DFT results

formula & space group & method & formation enthalpy [eV atom⁻¹] \\
\hline
SrCaPtGa & Amm2 & r2SCAN & -0.76 \\
Zn₇Al₃ & C2/m & r2SCAN & 0.04 \\
La2ScZrPt2 & Ibam & r2SCAN & -0.96 \\
Ti2CrMnIr2Al2 & P-4m2 & r2SCAN & -0.75 \\